compound	symmetry	system	theory	remark	result
intermetallic Rh2Pt3	I4/mmm	neutral vacant Pt site (VPt) (next to 4 Pt and 8 Rh), calculated in a cell of 45 atoms	DFT-HSE06	-	average DOS within approximately ±0.4 eV of the Fermi level 1.065 states/eV per atom
hafnium dodecaboride	Fm-3m	-	DFT (LDA)	-	ΔHf -0.20 eV per atom
intermetallic Ti3Pd5	P4/mmm	Cd atom occupying a Ti lattice site (CdTi) (next to 9 Pd and 5 Ti), 16.7% Cd doping	DFT-HSE06	-	average DOS within approximately ±0.4 eV of the Fermi level 0.456 states/eV per atom
lead telluride (PbTe3)	P4/nmm	(100) facet, film thickness 6.7 Å	DFT-HSE06	doubtful	workfunction 4.86 eV